Calculated properties

Compound  Space group  Theory  Remark  Energy of mixing from SrLiCuO2 and SrLiAgO2 in the P-4m2 structure [meV/atom]
Sr4Li4CuAg3O8  No. 6  r2SCAN  doubtful: the cell and its end members may not have kept one structure  -6.558